[r2SCAN+rVV10] Pca2_1 ZrO2 (001) slab in vacuum (6 cation layers), in-plane lattice biaxially strained by +1.5%, c is the polar axis, negative face decorated with H⁺ and positive face with OH⁻, each at 1 per 27 Å² (remark: not checked against measurements): average cation–OH bond length for 2-fold coordinated OH on the negative polar surface = 2.20 Å, average Bader charge qB of OH bridging 2 cations on the negatively polarised face = -0.69 e
[r2SCAN+rVV10] unsupported (-111) nanosheet comprising 5 cationic layers of m-Hf0.5Zr0.5O2 (P21/c), Hf planes alternating with Zr planes, H2O coverage: 5 per 44 Å² cell on each face (remark: not checked against measurements; some molecules are loosely bound and turn easily; sensitive to the arrangement of H): average bond length of 2-fold cation-coordinated OH at the termination with the higher vacuum level = 2.15 Å, mean net charge per OH from Bader analysis (bound to 2 cations, higher-vacuum-level face) = -0.69 e, mean Bader charge of H2O bound to no cations (at the face with the higher vacuum level) = -0.01 e, average bond length of H2O bonded to 1 cation on the surface with the higher vacuum level = 2.35 Å, mean QTAIM charge of H2O bonded to 1 cation at the surface with the higher vacuum energy level = 0.00 e
[r2SCAN+rVV10] Pca2_1 HfO2 (111) slab in vacuum (5 cation layers), c as the polar axis, negative surface decorated with H⁺ and positive surface with OH⁻, 1 of each per 1×2 cell of area 90 Å² (remark: not checked against measurements): average cation–OH bond length for 2-fold coordinated OH on the positive polar surface = 2.26 Å, mean Bader charge on OH bonded to 2 cations at the positive polar face = -0.69 e